Cs2Na2MgZnO4 [C2] | DFT (PBEsol) | one-third of the trace of the high-frequency dielectric tensor 3.662 | mean long-wavelength refractive index 1.914
silicon mononitride [Pnnm] | r²SCAN+D3(BJ) | one-third of the trace of the high-frequency dielectric tensor 4.829 | mean long-wavelength refractive index 2.198 [lab value: SiN (phase not stated): refractive index 2.2 (at 1550 nm, LPCVD film, nominal composition)]
BeCdSe₂ [I4̄2d] | r2SCAN meta-GGA | one-third of the trace of the high-frequency dielectric tensor 6.150 | mean long-wavelength refractive index 2.480 | Δn (ne − no) -0.091
Pb₂CdS₃ [P3̄m1] | DFT (PBEsol) (remark: doubtful) | one-third of the trace of the high-frequency dielectric tensor 14.38 | mean long-wavelength refractive index 3.792